derived from HSE06, and from the study of doping limits (r2SCAN+rVV10, against HSE06's band edges) gives Na₃ScGe₂Se₆ in No. 5 a separation of the n-type and p-type Fermi-level pinning energies of 0.52 eV. derived from HSE06, and from the study of doping limits (r2SCAN, against HSE06's band edges) predicts that Zn₄PS₂Br in No. 82 has a separation of the n-type and p-type Fermi-level pinning energies of 0.55 eV.